The etch step (*O)2SiF2 + HF(g) + MeOH(g) → (*O)SiF3 + *OH + CH3OH(g) (HF breaking the Si-O back bond, with MeOH as the proton's relay) on α-quartz SiO2(0001) with 9.7 geminal silanols per nm² (1.44 nm² cell) was studied in HSE06-D3(BJ)//r2SCAN+rVV10 (remark: not checked against measurements), where its co-adsorption energy of both molecules before reaction (negative if bound) equals -1.40 eV, its reaction energy (from the separated reactants to the separated products) equals 0.09 eV, its reaction energy (from the separated reactants to the separated products, at the best site found) equals -0.26 eV and its reaction energy (from the separated reactants to the adsorbed products, before desorption) equals -0.36 eV.